DFT results

At the DD-RSH-CAM with spin-orbit coupling level, Rb<sub>2</sub>AgVS<sub>4</sub> (No. 70) shows a calculated electronic band gap of 3.44 eV.
At the DFT-HSE06 level, Mg<sub>2</sub>NCl (No. 166) shows a calculated electronic band gap of 3.67 eV.
According to DFT-HSE06, In<sub>5</sub>As<sub>3</sub>Se<sub>3</sub> (No. 25) has a calculated electronic band gap of 0.87 eV.
At the HSE06+D3 level, ZnIn<sub>2</sub>GeN<sub>4</sub> (No. 7) shows a calculated electronic band gap of 1.79 eV.
According to DFT-HSE06, rubidium gadolinium bromide (Rb3GdBr6) (C2) has a calculated electronic band gap of 5.60 eV.
According to HSEsol, CaMg8Hg3Se12 (P1) has a calculated electronic band gap of 2.39 eV.
According to QSGW, Cs<sub>2</sub>ZnSnTe<sub>4</sub> (No. 121) has a calculated electronic band gap of 2.46 eV.
At the DD-r²SCANH with spin-orbit coupling level, ZnHfF<sub>6</sub> (No. 225) shows a calculated electronic band gap of 12.47 eV.
According to DFT-HSE06, Sr7CoTi6Ir2O24 (P1) has a calculated electronic band gap of 1.10 eV.
At the DFT-HSE06 level, Al4GeO8 (C2/m) shows a calculated electronic band gap of 5.95 eV.
According to an optimally tuned hybrid, CaAl<sub>2</sub>P<sub>2</sub> (No. 194) has a calculated electronic band gap of 0.98 eV.
According to r²SCANh, Cu<sub>16</sub>MgZn<sub>7</sub>Si<sub>8</sub>S<sub>32</sub> (No. 8) has a calculated electronic band gap of 2.56 eV.
At the DFT-r2SCAN level, Mn<sub>2</sub>Te<sub>3</sub>O<sub>8</sub> (No. 15) shows a calculated electronic band gap of 2.17 eV.
According to DFT-HSE06, Al<sub>2</sub>GeS (No. 33) has a calculated electronic band gap of 2.17 eV.
At the DFT-HSE06 level, Ga8Ta7MoF48 (P1) shows a calculated electronic band gap of 2.31 eV.
At the DFT-HSE06 level, CrGeS<sub>3</sub> (No. 148) shows a calculated electronic band gap of 2.49 eV.